DFT results

| Formula | System | Theory | Remark | ΔE of ligand uptake [eV] |
|---|---|---|---|---|
| fluorinated α-Al2O3(0001), with 10.2 F per nm² | reaction Al(C2H5)* + F* + Zn(C2H5)2(g) → Al(C2H5)2* + ZnF(C2H5)(g) at a top Al atom (originally bonded to 3 F and 3 O), in a rebuilt form of the surface, 1.37 nm² cell | HSE06-D3(BJ)//r²SCAN+rVV10 | not checked against measurements; a state may be metastable; the starting site has a lower form; the surface has many rebuilt forms, and lower ones may exist | 1.65 |